DFT results

We ran PBEsol on r²SCAN geometries on the recoil ejection of Cl from the surface of H-covered Si(110) (one H on each first-layer Si) after incorporating 1.6 HCl units per nm² of surface (outward normal impulse on an outermost chlorine atom bound to 1 surface silicon atom, 1.25 nm² simulation cell at 0 K) (remark: the same calculation in r2SCAN missed its lab check on differences between elements' cohesive energies) and found that its unrelaxed removal energy of neutral Cl (all atoms fixed) is 4.75 eV.
We ran HSE06 on r²SCAN geometries on the recoil ejection of F from the surface of hydroxylated α-Al2O3(0001), with 15.3 bridging OH per nm², then modified (added HF: 0.7 per nm²) (kick along the outward normal to the F atom, which has 2 F-Al bonds to the surface and lies 3.22 Å below the highest atom, 1.37 nm² cell at 0 K) (remark: not checked against measurements) and found that its unrelaxed removal energy of neutral F (all atoms fixed) is 7.45 eV.
We ran r2SCAN meta-GGA on the recoil ejection of AlF from the surface of initially clean Al(111) with 3.6 F atoms added per nm² (kick along the outward normal to the group AlF as a whole with ligands that it shared with its neighbours, which has 8 Al-Al and 1 F-Al bonds to the surface and whose Al lies 3.72 Å below the highest atom, 0.83 nm² cell at 0 K) (remark: this method missed its lab check on differences between elements' cohesive energies) and found that its frozen-geometry removal energy E_rem of neutral AlF is 3.83 eV.
We ran RPBE on r²SCAN geometries on the recoil ejection of SiCl from the surface of α-quartz SiO2(0001), initially bare and closed by siloxane bridges, with 0.7 HCl per nm² added (SiCl recoiling as a unit along the outward normal, bound to the surface by 3 Si–O bonds, its Si initially 1.94 Å below the uppermost atom, 1.44 nm² supercell at 0 K) (remark: not checked against measurements) and found that its frozen-geometry removal energy E_rem of neutral SiCl is 14.26 eV.
We ran RPBE on r²SCAN geometries on the recoil ejection of Ti from the surface of TiN(100) with each replaced N exchanged for 3 F, 2.8 per nm², starting from the bare surface (kick along the outward normal to Ti, 1 Ti-N and 4 Ti-F bonds to the surface, 0.20 Å below the highest atom, 0.71 nm² cell at 0 K) (remark: not checked against measurements; the free atom's calculated spin isn't the real one's) and found that its unrelaxed removal energy of neutral Ti (all atoms fixed) is 9.82 eV.
We ran r2SCAN meta-GGA on the recoil ejection of O from the surface of fluorinated m-HfO2(001), 7.6 F nm⁻² in bridging sites (PKA: O, 2 O-Hf bonds to the surface, depth 0.21 Å below the highest atom, polar angle 25° from the outward normal, random unblocked azimuth, 1.06 nm² cell, 0 K) (remark: not checked against measurements) and found that its unrelaxed removal energy of neutral O (all atoms fixed) is 9.79 eV.
When the recoil ejection of F from the surface of non-crystalline InGaZnO4 with OH, rearranged, then with added HF at an areal density of 5.2 nm⁻² (primary knock-on atom F, 0.69 Å deeper than the outermost atom, 1 F–Zn bond to the slab, directed along the normal toward vacuum, 1.16 nm² cell, 0 K) is calculated with RPBE on r²SCAN geometries (remark: not checked against measurements; a learned potential made the glass), the unrelaxed removal energy of neutral F (all atoms fixed) is 5.46 eV.
When the recoil ejection of GeF from the surface of initially bare Ge(100), with buckled dimers (p(2×2)), then modified (added F: 3.1 per nm²) (kick along the outward normal to the group GeF as a whole, which has 3 Ge-Ge bonds to the surface and whose Ge lies 1.67 Å below the highest atom, 1.28 nm² cell at 0 K) is calculated with HSE06 on r²SCAN geometries (remark: the same calculation in r2SCAN missed its lab check on differences between elements' cohesive energies), the frozen-geometry removal energy E_rem of neutral GeF is 4.68 eV.
We ran RPBE on r²SCAN geometries on the recoil ejection of SiHO from the surface of Si0.5Ge0.5(100)-(2×1) with one H on each dimer atom, then O added at 1.6 per nm² (outward normal recoil on the SiHO moiety as a whole, bridging ligands shared with neighbours included, surface coordination 2 Si-Ge/1 O-Si, Si 1.36 Å down from the highest atom, 1.22 nm² surface cell, 0 K) (remark: not checked against measurements) and found that its frozen-geometry removal energy E_rem of neutral SiHO is 6.24 eV.